First-principles data

According to GGA-PBEsol, Ca- and Ta-codoped o-Hf0.5Zr0.5O2 (Pca2₁), Ca at 6.25% and Ta at 12.5% of the cation sublattice (fully relaxed, one Hf13Zr13Ta4Ca2O64 SQS, uniform switching through the tetragonal P4_2/nmc structure) (remark: the same calculation in r2SCAN+rVV10 missed its lab check; the tetragonal structure is distorted; real films switch at far lower fields) has an Ec,int from the path's maximum slope, forward direction of 12.5 MV/cm and a backward intrinsic coercive field (maximum-slope estimate from the switching path) of 11.5 MV/cm.